{"formula": "HoSb", "sg": "Fm-3m", "xc": "r²SCAN+rVV10", "theoretical density [g/cm3]": 8.24, "formation energy with respect to competing phases [meV/atom]": -298, "density of states at the Fermi level [per eV per atom]": 0.11}
{"formula": "Li3Zn", "sg": "R-3m", "xc": "r2SCAN", "theoretical density [g/cm3]": 2.17, "formation energy with respect to competing phases [meV/atom]": 17, "atomization energy per atom [eV/atom]": 1.64, "density of states at the Fermi level [per eV per atom]": 0.35}
{"formula": "NaCuAs", "sg": "P4/nmm", "xc": "PBE", "theoretical density [g/cm3]": 4.68, "formation energy with respect to competing phases [meV/atom]": 15, "atomization energy per atom [eV/atom]": 2.79, "density of states at the Fermi level [per eV per atom]": 0.46}
{"formula": "RbBF4", "sg": "I41/amd", "xc": "r2SCAN", "theoretical density [g/cm3]": 3.22, "formation energy with respect to competing phases [meV/atom]": -295, "atomization energy per atom [eV/atom]": 4.99}
{"formula": "K2TiSe2S", "sg": "C2/c", "xc": "r²SCAN+rVV10", "theoretical density [g/cm3]": 3.08, "formation energy with respect to competing phases [meV/atom]": 22, "atomization energy per atom [eV/atom]": 4.03}
{"formula": "CrRb2Se2", "sg": "Ibam", "xc": "r²SCAN+rVV10", "theoretical density [g/cm3]": 3.92, "formation energy with respect to competing phases [meV/atom]": 46, "atomization energy per atom [eV/atom]": 3.22}
{"formula": "Sn4CdTe5", "sg": "P3m1", "xc": "r²SCAN+rVV10", "theoretical density [g/cm3]": 6.18, "formation energy with respect to competing phases [meV/atom]": 23, "atomization energy per atom [eV/atom]": 3.08}
{"formula": "ScPO4", "sg": "Cmcm", "xc": "r2SCAN", "theoretical density [g/cm3]": 3.64, "formation energy with respect to competing phases [meV/atom]": 64, "atomization energy per atom [eV/atom]": 6.21, "experiment": "ScPO4 (tetragonal, I41/amd): density = 3.7 g/cm³"}
{"formula": "NbAs7O13", "sg": "R3m", "xc": "r²SCAN+D4", "theoretical density [g/cm3]": 4.10}
{"formula": "ThFeSi", "sg": "P4/nmm", "xc": "r2SCAN", "theoretical density [g/cm3]": 9.12, "formation energy with respect to competing phases [meV/atom]": 3, "atomization energy per atom [eV/atom]": 5.60, "density of states at the Fermi level [per eV per atom]": 0.58}
{"formula": "ZnBa2P2", "sg": "Ibam", "xc": "r2SCAN", "theoretical density [g/cm3]": 4.65, "formation energy with respect to competing phases [meV/atom]": -53, "atomization energy per atom [eV/atom]": 3.57}
{"formula": "Zr3RbC2O2", "sg": "P3m1", "xc": "PBEsol", "theoretical density [g/cm3]": 6.20, "density of states at the Fermi level [per eV per atom]": 0.12}